First-principles data

With r2SCAN meta-GGA, we obtain for Ga₆AlAsSb₆ (Imm2, #44) (under uniaxial strain of +1% in the [100] direction, other dimensions fixed) (remark: without LO-TO splitting) a highest Γ-point phonon frequency of 322 cm-1.
With r2SCAN+D3(BJ), we obtain for Bi₂OS₂ (P4/nmm, #129) ((001) in-plane biaxial strain of +3%, no out-of-plane cell relaxation) (remark: without LO-TO splitting) a highest Γ-point phonon frequency of 458 cm-1.